DFT results

According to transition-state theory on optB88-vdW//r2SCAN+rVV10, the reaction HfCl4 → HfCl3* + Cl* at a full inhibitor layer of 3-hexyne (bound by hexyne → C6H9* + H*; 2.6 per nm²) on bare C54-TiSi2(001) slab (1.57 nm² cell, gas at 10 Pa) (remark: not checked against measurements; an unconfirmed saddle; other bonds change too; the slab has a lower form; with estimated vibrations) has a Arrhenius activation energy of the reaction from the adsorbed state (250 °C) of 1.37 eV, a log10 of the rate constant of the reaction from the adsorbed state in s⁻¹ (250 °C) of -1.3, a log10 of the reverse rate constant in s⁻¹ (250 °C) of 11.5 and a log10 of the forward rate per site in s⁻¹, ignoring the reverse reaction (250 °C) of -9.5. At the r2SCAN+rVV10 level, one Fe atom on substrate-free monolayer 1H-MoSe2 with one vacant Mo site (where it lands) shows a Bader charge of Fe of 0.72 e, a Hirshfeld moment of Fe of 1.79 μB, a net spin moment of 2 μB and a shortest Fe-Se distance of 2.41 Å. According to PBEsol, Ti migration by the vacancy mechanism in fluorite-type CoSi2 in Fm-3m (path: the lowest for long-range travel, on Co's site, paired with a vacancy of Co) (remark: not checked against measurements) has a migration barrier at a hydrostatic volume change of -1.5% of 2.964 eV, a migration barrier at a hydrostatic volume change of +1.5% of 2.740 eV, a migration barrier at -2% biaxial strain in the (001) plane in the most favourable orientation of 2.722 eV, a migration barrier at +2% biaxial strain in the (001) plane in the most favourable orientation of 2.538 eV, a migration barrier at -1% strain under uniaxial stress along [100] in the most favourable orientation of 2.802 eV and a migration barrier at +1% strain under uniaxial stress along [100] in the most favourable orientation of 2.761 eV. According to r2SCAN+rVV10, polar orthorhombic Hf0.5Zr0.5O2 (space group Pca2_1) with 3.12% of the cations replaced by Al and 3.12% by Ta (stress-free, one quasi-random Hf15Zr15AlTaO64 cell, uniform polarization reversal with the polar and spacer layers swapping roles) (remark: another path to the same state is lower) has a volume per cation site (at the transition state) of 35.38 Å³ and a theoretical band gap (at the transition state) of 4.61 eV. At the HSE06-D3//r2SCAN+rVV10 level, SiMe3(NMe2) adsorbed on 4H-SiC(0001), with one H on each top Si atom (coverage 1.02 per nm², intact) (remark: not checked against measurements) shows an adsorption energy (negative if bound) of -0.56 eV. At the LAK on r2SCAN geometries level, an O atom (bonded to 2 In and 2 Ga at 1.96 to 2.31 Å) in amorphous InGaO_x (In/Ga = 1/1) (defect-free, quenched sample 2) (remark: such values missed their lab check; a learned potential made the glass) shows a quadrupole coupling C_Q of ¹⁷O of -0.63 MHz. According to r2SCAN on r2SCAN+rVV10 geometries, a surface Al atom (bonded to 6 Ru and Al, and to O of the adsorbate; 0.1 Å above the adsorbate-free surface's top heavy atom) beside reacted NO (split into N (on Al and Ru) and O (on Al and Ru)) on clean RuAl(110) surface (coverage 1.00 per nm²) (remark: other products may be lower) has a Bader charge of Al (ground state) of 1.93 e and a Bader charge of Al (with the core hole, counting its charge) of 0.86 e. At the transition-state theory on ωB97M-V//r2SCAN+rVV10 level, tetrakis(dimethylamido)hafnium adsorbed on a full inhibitor layer of bis(dimethylamino)dimethylsilane (bound by SiMe2(NMe2)2 + H* → SiC4H12N* + C2H7N; 3.1 per nm²), less one molecule per cell, on OH-terminated amorphous Ta2O5 (4.7 OH nm⁻²) (1.27 nm² cell, gas at 10 Pa) (remark: not checked against measurements; one patch of a glass that a learned potential made; the slab has a lower form; with estimated vibrations) shows a log10 of the equilibrium fractional coverage by the intact molecule, ignoring reactions (250 °C) of -6.1. At the PBE0-D3(BJ)//ωB97X-D3(BJ) level, the gas-phase dissociative electron attachment e⁻ + Sn(NHMe)4 → Sn(NHMe)3 + NHMe⁻ (remark: not checked against measurements) shows a thermochemical threshold energy at 0 K of 2.24 eV. At the ωB97M(2)//PBE0-D3(BJ) level, the gas-phase reaction SiH2(NMe2)2 + H2O → SiH2(NMe2)(OH) + HNMe2 (remark: not checked against measurements) shows a reaction enthalpy at 298 K of -36.8 kJ/mol. According to binary-encounter-Bethe (BEB) theory on Hartree-Fock orbitals with an ωB97M-V threshold, gaseous MoO(NMe2)2 (name: bis(dimethylamido)oxomolybdenum) (remark: not checked against measurements; Hartree-Fock's electronic state may differ from DFT's) has an electron-impact ionization rate coefficient (Maxwellian electrons, kT = 2 eV) of 1.4e-15 m³/s, an electron-impact ionization rate coefficient (Maxwellian electrons, kT = 3 eV) of 6.9e-15 m³/s, an electron-impact ionization rate coefficient (Maxwellian electrons, kT = 5 eV) of 3.3e-14 m³/s and an electron-impact ionization rate coefficient (Maxwellian electrons, kT = 10 eV) of 1.5e-13 m³/s. At the scalar-relativistic PBE0 level, an isolated system of one neutral zinc atom and one neutral lutetium atom (lowest electronic state found, classical scattering by the repulsive part of the potential, by centre-of-mass energy) (remark: not checked against measurements) shows a momentum-transfer cross section (at 100 eV) of 4.32 Å², a momentum-transfer cross section (at 300 eV) of 2.75 Å², a momentum-transfer cross section (at 1000 eV) of 1.58 Å² and a momentum-transfer cross section (at 3000 eV) of 0.890 Å². At the ωB97M-V//r2SCAN+rVV10 level, SiH3(NMe2) adsorbed on hydroxylated monoclinic HfO2(-111), with 2.3 terminal OH, 2.3 bridging OH and 2.3 H2O per nm² (coverage 0.76 per nm², intact) (remark: not checked against measurements) shows an adsorption energy (negative if bound) of -1.01 eV. At the B2GP-PLYP-D3(BJ)//ωB97X-D3(BJ) level, the gas-phase dissociative electron attachment e⁻ + InCl3(AsH3) → InCl3⁻ + AsH3 (remark: not checked against measurements) shows a thermochemical threshold energy at 0 K of -1.74 eV. At the r2SCAN+rVV10 level, polar orthorhombic Hf0.5Zr0.5O2 (space group 29) with a cation-site Ti fraction of 6.25% ((111) film at +1% biaxial strain, one quasi-random Hf15Zr15Ti2O64 cell) shows an effective coordination number of O of 3.3 and a mean bond length of O of 2.128 Å. At the r2SCAN level, an unsupported (110) film with a thickness of 3 nm, made of Ir in Fm-3m, cubic (22 atomic layers, 300 K, current along [1-10]) (remark: not checked against measurements) shows a ballistic conductance per width of 58.8 G₀/nm, a ballistic conductance per cross-sectional area of 1.52 ×10¹⁵ S/m², a ratio to the bulk's ballistic conductance per area of 0.758 and a ratio to the bulk's conductivity (at the same constant relaxation time) of 0.609.